Calculations on Ti₅RuFe₄ (110) (P4/mmm) (t_film = 4.2 Å) with MACE-MPA-0 (machine-learned potential) yield a surface energy σ of 2.20 J/m2.
With HISS, we obtain for a neutral Ni-on-Cu antisite defect (NiCu) in Ti₂Ni₃Cu₃ (R32) (32 atoms/cell) an electronic DOS in a window of about ±0.4 eV centered on the Fermi energy of 0.336 states/eV per atom.
With HSE06, we obtain for BaCa₂MgSe₄ (Cmcm) a theoretical largest energy gap near the Fermi level of 2.812 eV and a theoretical occupied-unoccupied gap of 2.812 eV.
Calculations on AgCu6 (Immm) with PET-OMat-S (machine-learned potential) yield a volume of 12.7 Å³/atom.
Calculations on a neutral In-on-Ga antisite defect (InGa) (site 2 of 2) in In₂Ga₃AlAs₆ (Pmm2) (relative to the pure elements, supercell of 48 atoms) with r2SCAN yield an energy of formation of 0.19 eV.
Calculations on WO3 (P63/mcm) with TASK yield a theoretical largest energy gap near the Fermi level of 1.951 eV and a theoretical occupied-unoccupied gap of 1.951 eV. When WO3 (γ, monoclinic I) is measured, the band gap is 2.6 eV (298 K).
Calculations on CsMo₃S₃ (0001) (P6₃/m) (t_film = 11.0 Å) with r2SCAN+rVV10 yield a surface energy σ of 1.09 J/m2.
With r2SCAN, we obtain for Fe substituting for Co (8-fold site) in Co4Ga3Ge (P4/mmm) (1 in 16) (remark: doubtful: the average over energy may be far from the value at the Fermi level itself, and can even change the other way) a spin polarization P close to the Fermi level of 6.85 %.
Calculations on Ni-site Zn (ZnNi) in Hf₃Co₇Ni₂ (C2/m) (1 out of 6) with r2SCAN yield an a-axis length of 8.197 Å, a lattice parameter b of 4.732 Å, a c lattice constant of 8.573 Å, a ⟨d⟩ from the doped site to its 6 NNs of 2.461 Å and a relative change in volume per atom of 0.642 %.
With LDA, we obtain for RbGeVCl₆ (112̄0) (P312) (t_film = 13.0 Å) a valence band maximum below the vacuum level of 4.95 eV.
With rev-vdW-DF2, we obtain for YAlI (C2/m) a theoretical band-gap energy of 0.00 eV.
Calculations on TaNb7 (I4/mmm) with LDA yield an electronic DOS in a window of about ±0.4 eV centered on the Fermi energy of 1.426 states/eV per atom.